compound	space group	case	theory	result
Ti2Pt2SnSi	Pm	N on Si's site, site 1a at 0.25 0 0.24	r2SCAN with HSE06 band edges	triple acceptor level (2−/3−) above E_v 0.95 eV; triple acceptor level (2−/3−) below E_c 0.48 eV
La3YS6	R-3	holes	r2SCAN with spin–orbit coupling	thermopower S with 1e+21 carriers/cm³ at room temperature 104 uV/K